First-principles data

[DD-PBE0 on HSE06 geometries] cubic diamond (C), complex formed by N on a lattice site and Si on a lattice site (N_C–Si_C), spin-1/2 center with charge 0, near-Cs symmetry: net spin on all the C atoms = 0.82 electrons, net spin on all the N atoms = 0.18 electrons, net spin on all the Si atoms = 0.00 electrons
[PBEsol on HSE06 geometries] 4H-CSi in P6₃mc, No. 186, complex formed by antisite C on the Si sublattice and antisite Si on the C sublattice (C_Si–Si_C), 4H polytype, C(h) and Si(k) sites, q = +1, S = 1/2, symmetry ~Cs: net spin on all the C atoms = 0.53 electrons, net spin on all the Si atoms = 0.47 electrons